r²SCAN on r²SCAN+rVV10 geometries predicts that a surface Hf atom (bonded to 6 O; 0.9 Å below the adsorbate-free surface's top heavy atom) beside reacted AlMe2(OiPr) (split into C4H10AlO (on Hf and O) and CH3 (on Hf)) on clean m-HfO2(001) (adsorption density 0.95 nm⁻²) (remark: the surface is metastable, as it has a lower form; other products may be lower) has a ground-state Bader charge of Hf of 2.61 e and a Bader atomic charge q(Hf) in the core-hole final state, hole charge counted of 2.74 e.